| compound | symmetry | case | functional | density of states within about 0.2 eV of the Fermi level [states/eV per atom] | mean Fermi velocity [10⁵ m/s] |
|---|---|---|---|---|---|
| TiTaSi₂ | P6̄m2, No. 187 | (010) biaxial strain, ε = -3.6% | GGA-PBE | 0.576 | 5.077 |